zinc molybdenum nitride (ZnMoN$_{2}$) (space group P6$_{3}$mc) was studied in r2SCAN meta-GGA, where its K$_{0}$ equals 259 GPa.
DyCr$_{2}$Si$_{2}$C (space group P4/mmm) was studied in DFT (PBEsol), where its heat of formation equals -0.54 eV atom⁻¹.